## CuPt-ordered InGaSb2 [R3m], (11-20) surface, 8.9 Å film
LDA results
IP: 4.72 eV

## O₂Si [R32], (101̄0) facet, 9.3 Å thick
PBE results
IP: 7.90 eV
measured: O2Si (amorphous): ionisation energy 9.4 eV

## diamond-cubic Ge [Fd3̄m], (111) facet, 6.7 Å thick hydrogen-passivated film
PBEsol results
IP: 4.65 eV

## S₈Sn₃Zr [P2/m], nanosheet, 2-layer
r2SCAN+D3(BJ) results
IP: 6.96 eV

## CdMg₂O₆Zn₃ [P31m], (101̄0) facet, 14.9 Å thick
LDA results
IP: 5.82 eV

## NaSbTe₂ [R3̄m], (112̄0) facet, 4.4 Å thick
PBEsol results
IP: 4.43 eV

## ilmenite-type BiNaO₃, (112̄0) facet, 8.4 Å thick
r2SCAN results
IP: 7.19 eV

## Al₂CaSi₂, (112̄0) thin film, thickness: approx. 8 Å
optB88-vdW results
IP: 4.15 eV

## MoSe₂, nanosheet
HSE06 results
IP: 5.72 eV

## Hf₂S₂Se₄Zr [Cm], nanosheet, 1 monolayer
r2SCAN+D3(BJ) results
IP: 6.08 eV

## ordered Si₀.₅Ge₀.₅ [C2/m], (001) facet, 20.1 Å thick hydrogen-passivated film
LDA results
IP: 4.30 eV

## zinc-blende InSb [F4̄3m], (110) facet, 18.4 Å thick
PBEsol results
IP: 4.51 eV
measured: ionisation energy 4.77 eV (single crystal, (110) face, 300 K, p-type, 5e14 cm-3, photoelectric emission)

## Cd₃S₂Se [Imm2], (100) facet, 6.3 Å thick
PBEsol results
IP: 5.78 eV

## InS [P6₃/mmc], nanosheet, 3-layer
revPBE+D3(BJ) results
IP: 5.92 eV

## ordered AlP₀.₅As₀.₅ [R3m], (112̄0) facet, 3.9 Å thick
PBEsol results
IP: 5.85 eV

## GeN₄Si₂ [P2₁/m], (010) facet, 6.0 Å thick
PBE results
IP: 6.17 eV